Formula, Space group, System, Method, Remark, Result
AlIn2, No. 15, "Cd substitutional on Al, sublattice concentration 1/8", GGA-PBEsol, doubtful, N(E) within ~0.4 eV of E_F 0.407 states/eV per atom
AlCuGa4O8, No. 216, -, GGA-PBEsol, -, N(E) within ~0.4 eV of E_F 0.482 states/eV per atom
Ba3Fe2O9Sn, No. 123, -, r²SCAN+rVV10, -, N(E) within ~0.4 eV of E_F 0.123 states/eV per atom; spin polarization around the Fermi energy 50.43 %; maximum local spin moment 3.394 Bohr magnetons
Sn2S3Te, Pm, "Ge substituting for Sn (site 2 of 4), 1 in 8", rVV10, -, N(E) within ~0.4 eV of E_F 0.275 states/eV per atom
anti-NiAs-type niobium mononitride, -, -, TPSS, -, N(E) within ~0.4 eV of E_F 0.221 states/eV per atom
Ag5O6Pb2, No. 162, "As substitutional on Pb, x_As = 16.7%", r²SCAN+rVV10, -, N(E) within ~0.4 eV of E_F 0.122 states/eV per atom
Mg14NiSn, No. 38, "neutral Sn interstitial, 32 atoms per supercell", rVV10, -, N(E) within ~0.4 eV of E_F 0.409 states/eV per atom
CaPuO4, R-3m, "neutral O vacancy (10-fold site), 24-atom cell", PBEsol+U, doubtful, N(E) within ~0.4 eV of E_F 0.163 states/eV per atom; spin polarization around the Fermi energy 99.59 %
Ta3B4, Immm, "Br substituting for B (3-fold site), 1 in 20", optPBE-vdW, -, N(E) within ~0.4 eV of E_F 0.356 states/eV per atom
Co2FeNi2, No. 107, "Au substitutional on Ni (next to 4 Fe and 8 Ni), x_Au = 10%", r2SCAN meta-GGA, -, N(E) within ~0.4 eV of E_F 0.821 states/eV per atom; spin polarization around the Fermi energy -65.99 %; total spin moment m_s of the cell 38.62 Bohr magnetons; maximum local spin moment 2.967 Bohr magnetons
ZrNi4Cu, F-43m, "neutral Ni-on-Cu antisite, 24-atom cell", GGA-PBEsol, -, N(E) within ~0.4 eV of E_F 0.870 states/eV per atom
In3Au3PdSn2, P3m1, -, vdW-DF-C09, -, N(E) within ~0.4 eV of E_F 0.356 states/eV per atom
PdCu4Sb, F-43m, "neutral Sb-on-Cu antisite, 24-atom cell", HLE17, -, N(E) within ~0.4 eV of E_F 0.254 states/eV per atom
AuGa2Sc4Zn, No. 166, -, optB88-vdW, -, N(E) within ~0.4 eV of E_F 0.753 states/eV per atom
HfCoAl, P31m, "neutral Co vacancy (6-fold site), 27-atom cell", r2SCAN meta-GGA, -, N(E) within ~0.4 eV of E_F 0.637 states/eV per atom
MoNTa, No. 129, "Pb substitutional on Ta, sublattice concentration 1/8", HISS, -, N(E) within ~0.4 eV of E_F 0.235 states/eV per atom
SrMo8C9, R3m, close pair, HSE12, -, N(E) within ~0.4 eV of E_F 0.249 states/eV per atom
NbRu2Zn, No. 71, -, r2SCAN meta-GGA, -, N(E) within ~0.4 eV of E_F 0.775 states/eV per atom; G_VRH 88.31 GPa; Hill Young's modulus E_H 235.5 GPa; Poisson's ratio from the Hill-averaged bulk and shear moduli 0.333; longitudinal sound velocity v_l (polycrystalline) 5.850 km s⁻¹; isotropic aggregate V_S 2.926 km s⁻¹
AuPdSc2, No. 123, -, HSE06 hybrid DFT, -, N(E) within ~0.4 eV of E_F 0.530 states/eV per atom
CrPd14Te, No. 123, "neutral Cr antisite on the Pd site (site 4 of 5), 32 atoms per supercell", r2SCAN meta-GGA, -, N(E) within ~0.4 eV of E_F 1.056 states/eV per atom; spin polarization around the Fermi energy 25.32 %; total spin moment m_s of the cell 9.665 Bohr magnetons; maximum local spin moment 3.440 Bohr magnetons
HfIn8Zr5, No. 65, -, GGA-PBEsol, -, N(E) within ~0.4 eV of E_F 0.690 states/eV per atom; ΔH_mix relative to Hf3In4 (P4/mbm) and Zr3In4 (P4/mbm) -5.487 meV atom⁻¹
GaNScY2, No. 123, -, GGA-PBEsol, -, N(E) within ~0.4 eV of E_F 0.435 states/eV per atom
CGaTa2 MAX phase, -, "vanadium substitutional on Ta, sublattice concentration 1/16", HSE06 hybrid DFT, -, N(E) within ~0.4 eV of E_F 0.298 states/eV per atom
AgInMg14, No. 123, "neutral Mg vacancy (site 3 of 5), 32 atoms per supercell", r2SCAN meta-GGA, -, N(E) within ~0.4 eV of E_F 0.408 states/eV per atom
AlCTi3, No. 166, -, r²SCAN+rVV10, -, N(E) within ~0.4 eV of E_F 0.643 states/eV per atom
vanadium disilicide (VSi2), No. 153, "Zn substitutional on Si, sublattice concentration 1/18", HSE06 hybrid DFT, -, N(E) within ~0.4 eV of E_F 0.304 states/eV per atom
tetracobalt nitride (Co4N), No. 221, "Fe substitutional on Co (12-fold site), sublattice concentration 1/32", AM05, -, N(E) within ~0.4 eV of E_F 1.217 states/eV per atom; spin polarization around the Fermi energy -71.87 %; total spin moment m_s of the cell 51.13 Bohr magnetons; maximum local spin moment 3.005 Bohr magnetons
Mo2S8TaV, No. 25, "neutral Mo vacancy (site 1 of 2), 24 atoms per supercell", r²SCAN+D3(BJ), -, N(E) within ~0.4 eV of E_F 0.445 states/eV per atom; spin polarization around the Fermi energy 6.53 %; total spin moment m_s of the cell 0.546 Bohr magnetons; maximum local spin moment 0.438 Bohr magnetons
LaY2Ga6, R-3m, -, AM05, -, N(E) within ~0.4 eV of E_F 0.469 states/eV per atom
Al7Ti6, No. 166, "neutral Al antisite on the Ti site (16-fold site), 52 atoms per supercell", HSE12s, -, N(E) within ~0.4 eV of E_F 0.404 states/eV per atom
Ni3Si4Ti2, No. 164, "Ta substitutional on Ti, sublattice concentration 1/8", HSE06 hybrid DFT, -, N(E) within ~0.4 eV of E_F 0.278 states/eV per atom
Ga2Pd4ScZr, No. 187, "neutral Sc antisite on the Zr site, 32 atoms per supercell", r2SCAN meta-GGA, -, N(E) within ~0.4 eV of E_F 0.542 states/eV per atom